Computed values

compound & space group & case & method & work function Φ [eV] \\
\hline
Ti$_{4}$Fe$_{2}$As$_{3}$(140) surface & Amm2 & - & DFT-r2SCAN & 3.81 \\
ZrMo$_{2}$Al$_{4}$(321) surface & I4/mmm & - & DFT-r2SCAN & 4.14 \\
Th$_{2}$Hg$_{3}$Sn$_{3}$(112) surface & Pmmm & - & DFT-r2SCAN & 3.94 \\
TiNb$_{4}$Mo$_{3}$(103) surface & P4/mmm & - & DFT-r2SCAN & 4.34 \\
ZrNiIr(110) surface & Imma & no spin & DFT-r2SCAN & 4.01 \\
CaCuGa$_{4}$(100) surface & Cmcm & - & DFT-r2SCAN & 4.04 \\
Bi$_{2}$SbTe$_{3}$(0001) surface & P-3m1 & - & r2SCAN+rVV10 & 4.51 \\
Ba7In3O2 & Cmmm & (100) surface & DFT-r2SCAN & 2.36 \\